r²SCAN predicts that an O atom (bonded to 1 In, 1 Ga and 1 Zn; to 1 In, 1 Ga and 2 Zn without the defect; 3.52 Å from the defect) at an O vacancy holding one H (charge -1; as H on metal; the missing O was bonded to 2 Ga and 1 Zn; nearest metals Ga at 1.6 Å, Zn at 1.6 Å, Ga at 1.9 Å, Zn at 3.6 Å and Ga at 3.8 Å) in InGaZnO4 in the amorphous phase (remark: not checked against measurements; a learned potential made the glass; metals trap two of the electrons, and in HSE06 such forms are almost never as stable as charge +1; includes a lasting rearrangement of the glass; without the cell's charged background, about 0.2 eV higher per unit of positive charge; with the core hole its sign may differ) has an initial-state O 1s binding-energy shift (relative to its element's mean in the defect-free film) of 0.07 eV and an initial-state O 1s binding-energy shift (relative to the same atom without the defect) of -0.13 eV.